## Al1 Ga4 In1 N6 (Cmmm)
GLLB-SC results
calculated band-gap energy: 1.14 eV

## Au2 Fe3 (P4/mmm)
hybrid DFT (HSE06) results
average DOS within approximately ±0.2 eV of the Fermi level: 0.393 states/eV per atom
spin polarisation near the Fermi level: -39.31 %
highest spin moment of any atom: 3.485 μ_B

## C6H18Cr2N12 (R-3), +1.6% strain along [1-100], no Poisson relaxation
hybrid DFT (HSE06) results
remark: doubtful
harmonic average of the effective mass of holes over crystal directions: 6.603 mₑ

## Sr2CuWO6 (C2/m)
hybrid DFT (HSE06) results
calculated band-gap energy: 3.16 eV

## C6H14N4O4Te2 (P-1), under 2 GPa
r2SCAN+D3(BJ) results
a-axis length: 5.630 Å
unit-cell edge length b: 7.213 Å
lattice parameter c: 8.527 Å
theoretical density: 2.569 g/cc
average nearest-neighbor distance ⟨dNN⟩: 1.172 Å
smallest first-neighbour distance of oxygen: 1.213 Å

## Ge2 Lu1 O7 Sc1 (C2)
DFT (r2SCAN) results
arithmetic mean of the Voigt and Reuss shear moduli: 52.55 GPa
VRH Young's modulus: 140.5 GPa
Poisson's ratio (Voigt–Reuss–Hill average): 0.337
longitudinal sound velocity vl (polycrystalline): 6.211 km s⁻¹
transverse wave speed cT in a polycrystalline solid: 3.081 km s⁻¹

## Al5 Cu3 Ru1 (I-4m2)
TM results
calculated band-gap energy: 0.00 eV

## Cd1 Ga1 Ge1 In1 N4 (I-4)
hybrid DFT (HSE06) results
calculated lowest direct bandgap: 1.794 eV
harmonic average of the effective mass of holes over crystal directions: 0.369 mₑ